Calculated properties

Task: estimate the RPBE result for the scandium indium aluminum oxide ScInAl$_{2}$O$_{6}$ (space group R3, rhombohedral).
Answer: mean electron effective mass 0.40 m_e